compound; case; functional; remark; result
Si-O bond breaking in Si(CH₂Cl)(CH₃)₂-OSiH₃ by acid hydrolysis with aqueous H₃O⁺, as a cluster model of a silylated oxide or low-k film; explicit solvation by 3 extra waters, 1 molar etchant, direct channel, not via an adduct; ωB97M-V/SMD//B3LYP-D4; "this method missed its lab check; probably too high, as the hydronium must stay beside the bond"; "Gibbs free energy of activation ΔG‡ at 25 °C for the greatest climb from the reactants or any previously reached minimum 96.9 kJ/mol; log10 of the Eyring rate constant per bond (s⁻¹) at 25 °C and 1 M etchant -4.2; log_10 of the per-bond second-order Eyring rate constant (M⁻¹ s⁻¹) at 25 °C in the dilute limit -4.2"
F⁻ attack on the Si-N bond of SiF₂-NH in the SiF₂NH(SiH₂NH)₃ ring, a silicon nitride cluster model, in water; with 3 extra explicit water molecules and 1 M etchant, via an associative route; r2SCAN-D4/SMD//B3LYP-D4; "this method missed its lab check; ωB97M-V's Si-N barriers are far below those from measured etch rates"; "Gibbs free energy of activation ΔG‡ at 25 °C for the greatest climb from the reactants or any previously reached minimum (whether or not on the path) 62.8 kJ/mol; log10 of the Eyring rate constant per bond (s⁻¹) at 25 °C and 1 M etchant 1.8"
HCl-induced splitting of AlCl₂(H₂O)-NH₂ (AlN model cluster) at its Al–N bond under aqueous conditions; 1 M pre-complexed etchant, +3 explicit H2O, new metal-ligand bond forms first; r2SCAN-D4/SMD//B3LYP-D4; "this method missed its lab check; the metal has fewer neighbors than in many solids, so may react far more easily than its film; the metal may hold too few waters; ωB97M-V's barriers on metals are below measured ones"; "Gibbs free energy of activation ΔG‡ at 25 °C for the greatest climb from the reactants or any previously reached minimum 89.0 kJ/mol; log₁₀(k_TST/s⁻¹) per bond (25 °C, [preassociated etchant] = 1 M) -2.8"
aqueous Ge-Si scission with F⁻ as the etching species (GeH₂(SiH₃)-SiH₃ cluster for SiGe); 1 additional explicit water molecule(s), etchant 1 mol/L, direct mechanism without adduct; DLPNO-CCSD(T)/CBS//B3LYP-D4 plus ωB97M-V/SMD solvation; "this method missed its lab check; with so few waters the barrier may be far off; ωB97M-V's barriers for Ge and SiGe are far above those from measured etch rates"; "Gibbs free energy of activation ΔG‡ at 25 °C for the greatest climb from the reactants or any previously reached minimum 153.7 kJ/mol; log10 of the Eyring rate constant per bond (s⁻¹) at 25 °C and 1 M etchant -14.1"
aqueous cleavage of the Si-N bond of Si(NHSiH₃)₂(OH)-NHSiH₃ (a cluster model of silicon nitride) by acetic acid; with 3 extra explicit water molecules and 1 M etchant, via an associative route; ωB97M-V/C-PCM//B3LYP-D4; "this method missed its lab check; ωB97M-V's Si-N barriers are far below those from measured etch rates"; "Gibbs free energy of activation ΔG‡ at 25 °C for the greatest climb from the reactants or any previously reached minimum 65.4 kJ/mol; log10 of the Eyring rate constant per bond (s⁻¹) at 25 °C and 1 M etchant 1.3"
aqueous Al-O scission with F⁻ as the etching species (AlCl₂(H₂O)-OAl(OH)₂(H₂O) cluster for Al₂O₃); explicit solvation by 3 further H2O, 1 mol dm⁻³ etchant, mechanism in which the metal first coordinates the new ligand; ωB97M-V/C-PCM//B3LYP-D4; "this method missed its lab check; the metal has fewer neighbors than in many solids, so may react far more easily than its film; the metal may hold too few waters; ωB97M-V's barriers on metals are below measured ones; forms with a further bridge, which can be much lower, were left out"; "Gibbs free energy of activation ΔG‡ at 25 °C for the greatest climb from the reactants or any previously reached minimum 56.3 kJ/mol; log10 of the Eyring rate constant per bond (s⁻¹) at 25 °C and 1 M etchant 2.9"
the aqueous cleavage of the Si-Br bond of Si(SiH3)3-Br (a cluster model of silicon after a halogen's etch) by HF2⁻; 2 further explicit waters, etchant at 1 mol/L, associative path; ωB97M-V/C-PCM//B3LYP-D4; "this method missed its lab check; rough, as its top isn't a saddle"; "Gibbs free energy of activation ΔG‡ at 25 °C for the greatest climb from the reactants or any previously reached minimum 33.7 kJ/mol; log10 of the Eyring rate constant per bond (s⁻¹) at 25 °C and 1 M etchant 6.9"
aqueous cleavage of the Si-O bond of SiH(SiH3)2-OH (a cluster model of silicon) by OH⁻; with 3 extra explicit water molecules and 1 M etchant, via an associative route; LC-ωPBE-D3(BJ)/SMD//B3LYP-D4; this method missed its lab check; "Gibbs free energy of activation ΔG‡ at 25 °C for the greatest climb from the reactants or any previously reached minimum 51.1 kJ/mol; log10 of the Eyring rate constant per bond (s⁻¹) at 25 °C and 1 M etchant 3.8"